DFT results

## Si, Ni(Si) center, charge -1, spin 1/2, about Cs symmetry, nucleus: Si with 4 Si at 2.36 Å, 5.98 Å from the atom with the most spin, mean of 2 alike
HSE06 results
remark: not the lowest state that a search found; the ground state is unsure
spin-up minus spin-down electron count in the atom's Voronoi cell: 0.023 electrons
PAW-sphere s spin population of the atom: 0.002 electrons
PAW-sphere p spin population of the atom: 0.009 electrons
atomic d spin population ρ_d (PAW sphere): 0.001 electrons

## bare Ni(111), ordered monolayer of the thiol C2H6S (R-SH → RS* + ½ H2, R = ethyl), 5.5 molecules per nm², 2 per cell
optB88-vdW on rev-vdW-DF2 geometries results
remark: not checked against measurements
energy change per molecule on reaction of the gas with the uncoated surface (negative if energy is released): -1.76 eV

## Hf0.25Zr0.75O2 (polar orthorhombic Pca2₁) doped with Sr on 3.12% of the cation sublattice and charge-balanced by vacancies on 1.56% of O sites, no applied stress, random alloy modelled by one Zr24Hf7SrO63 SQS, single-domain, axis convention: 1 the longest axis, 3 parallel to P on the fluorite-referenced branch
HSE06 results
remark: not checked against measurements
piezoelectric strain coefficient d33: -1.5 pm/V
piezoelectric strain coefficient d31: -3.8 pm/V
piezoelectric strain coefficient d32: -2.8 pm/V
piezoelectric strain coefficient d15: -4.3 pm/V
piezoelectric strain coefficient d24: 6.2 pm/V
clamped-film piezoelectric coefficient d33,f along c: -3.40 pm/V

## amorphous SiO2 with 4.1 OH per nm², etch step (*O)2SiF2 + HF(g) + H2O(g) → (*O)SiF3 + *OH + H2O(g) (HF breaking the Si-O back bond, with H2O as the proton's relay; once the site has reacted with 1 HF), at a site where one Si atom starts bonded to F at 1.57, F at 1.57, O at 1.61, O at 1.61 Å, 1.45 nm² cell
transition-state theory on rev-vdW-DF2//r2SCAN+rVV10 results
remark: r2SCAN+rVV10 missed its lab check on barriers; one patch of a glass that a learned potential made; one site of one small amorphous model; the surface is metastable, as it has a lower form
log10 k_ads→TS (s⁻¹) at 25 °C, adsorbed state as reactant: -1.8
log10 k_ads→TS (s⁻¹) at 250 °C, adsorbed state as reactant: 3.8
log10 k_ads→TS (s⁻¹) at 600 °C, adsorbed state as reactant: 6.8

## β-N4Si3, Fe(i) center, net spin moment: 2 μB for charge 0, 3 μB for charge -1, metastable defect configuration for charge 0
HSE06 results
remark: a lower electronic state was found; such barriers missed their lab check, and real ones can be far lower
hole capture barrier from Marcus theory (initial charge state -1): 0.89 eV

## hexagonal La2O3 [#164], O(i) center, charge -1, spin 1/2, about C2h symmetry, nucleus: O with 6 O at 2.45 to 2.63 Å and 6 La at 2.65 to 2.69 Å, part of the defect and with the most spin
HSE06 results
remark: this charge is never the stable one
isotropic hyperfine parameter a for ¹⁷O: -40.0 MHz
anisotropic part b of the ¹⁷O hyperfine interaction (A∥ = a_iso + 2b): -116 MHz
electric quadrupole interaction constant eQV_zz/h of O-17: -14.1 MHz
nuclear quadrupole coupling asymmetry η: 0.12
spin-up minus spin-down electron count in the atom's Voronoi cell: 0.769 electrons
PAW-sphere s spin population of the atom: 0.011 electrons

## H interstitial close to the Si(001)/Si3N4 interface, 1.5 Å from interface 1 in a-Si3N4, bonded to 1 N for q = +1 and to 1 Si for q = -1
HSE06 results
remark: one site in one model; this method missed its lab check; includes rebonding
mass-weighted distortion ΔQ (+1/-1): 4.7 amu^½ Å

## molybdenite (MoS2) [#194], O(S)-O(S) associate, 2H polytype, at the measured lattice, charge 0, atom: S with 3 Mo at 2.39 to 2.41 Å, 5.5 Å from the defect
PBEsol ΔSCF on r2SCAN geometries results
remark: such values missed their lab check, which had only other elements
S 2p binding energy shift with respect to the pristine bulk: 0.05 eV

## amorphous HfO2 with 6.7×10¹⁴ OH/cm², reaction O-H* + HfCl4 → O-HfCl3* + HCl at a full inhibitor layer of hexanethiol (bound by HexSH + OH* → C6H13S* + H2O; 4.2 per nm²), less one molecule per cell,, 10 Pa gas pressure, 1.19 nm² cell
transition-state theory on r2SCAN+rVV10 results
remark: not checked against measurements; a higher saddle may lie on the way; an unconfirmed saddle; one patch of a glass that a learned potential made; with estimated vibrations
Arrhenius activation energy of the reaction from the adsorbed state at 250 °C: 0.79 eV
lg(A/s⁻¹) for the forward reaction of the adsorbed reactant, T = 250 °C: 13.1
log10(k/s⁻¹) from the adsorbed state at 250 °C: 5.5
log10 of the reverse rate constant in s⁻¹ at 250 °C: 9.4
lg of the reactive collision probability at the surface at 250 °C: 0.0

## gas-phase reaction ZrH(OMe)3 → ZrH(OMe)2 + OMe
a collision-limit estimate on ωB97M(2)//PBE0-D3(BJ) results
remark: not checked against measurements
upper bound on log10(k∞/s⁻¹) at 200 °C: -35.8
upper bound on log10(k∞/s⁻¹) at 300 °C: -26.1
upper bound on log10(k∞/s⁻¹) at 400 °C: -19.3

## clean InP(110) slab, reaction AsH2C(CH3)3(g) → AsHC(CH3)3* + H* (dissociative adsorption; AsHC(CH3)3 goes to the In atom and H to the P atom) at two top atoms that surface each other across a trough (bare In and bare P), computational cell spanning 1.47 nm^2
r2SCAN+rVV10 results
remark: this method missed its lab check on barriers
activation energy E_a measured from the adsorbed state: 0.41 eV
relative energy of the TS (separated reactants = 0): -0.60 eV
activation energy of the backward reaction: 0.24 eV

## tetragonal rutile O2Sn, Sb(Sn) center
DD-RSH-CAM results
r_min(Sb–O), charge state q = +1: 1.99 angstrom
off-center displacement of Sb (charge state +1): 0.00 angstrom